DFT results

Al3In2Sc2N7 (space group #8) by HSE06 -> computed bandgap energy 3.05 eV
plutonium(III) oxybromide (PuOBr) (space group #129) by PBEsol+SOC (remark: doubtful) -> computed bandgap energy 0.00 eV
TaSeTe (space group #156), two-dimensional (2D) nanosheet, 2 ML by HSE06+D3(BJ) -> computed bandgap energy 0.00 eV
RbMnP (space group P4/nmm), (100) surface, 13.4 Å film by HSE06 -> computed bandgap energy 0.00 eV
chalcopyrite silver aluminum ditelluride by PBEsol -> computed bandgap energy 1.09 eV; vs expt.: band gap 2.2 eV (chalcopyrite)
ordered HfSi0.5Ge0.5 (space group #123) by sX-LDA -> computed bandgap energy 0.00 eV
Ca2PbSnO6, (010) film, about 12 Å thick (on the ordered crystal's own axes), with S for the outermost O by HSE12 -> computed bandgap energy 2.31 eV
InAgMg2Se4 (010) surface (space group #8), film thickness 6.4 Å by HISS -> computed bandgap energy 2.19 eV
ordered CdSiAs1.5P0.5 (space group #5) by evGW@r2SCAN -> computed bandgap energy 1.73 eV
In4PdY5 (110) surface (space group #123), film thickness 5.0 Å by PBEsol -> computed bandgap energy 0.00 eV
AuCaSb (10-10) surface (space group #186), film thickness 12.1 Å by r2SCAN -> computed bandgap energy 0.25 eV
ordered ScTa0.5Nb0.5Ge, (001)-oriented film, thickness ≈ 15 Å, Hf substituted for the outermost Sc by HISS -> computed bandgap energy 0.00 eV